[r2SCAN ΔSCF on r2SCAN+rVV10 geometries] amorphous HfO2 with a surface fluorine density of 6.7 nm⁻², surface Hf atom (bonded to 3 O and 3 F, and to O of the adsorbate; 2.7 Å below the adsorbate-free surface's top heavy atom) beside intact adsorbed MeOH, θ = 0.84 nm⁻² (remark: its lab check passed, but had no case like this; one small patch, and a learned potential made the glass; the surface is metastable, as it has a lower form; a bond of the surface opens; less sure for a transition metal in a compound): core-level Hf 4f7/2 binding-energy shift (relative to the substrate's own line) = 0.68 eV, initial-state part of the Hf 4f7/2 shift (relative to the substrate's own line) = 0.45 eV, final-state (screening) part of the Hf 4f7/2 shift (relative to the substrate's own line) = 0.23 eV